Computed values

According to PET-MAD-S 1.6 (machine-learned potential), cubic Rb2CaMgF6 [Fm-3m, #225] has a volume of 15.3 Å³/atom.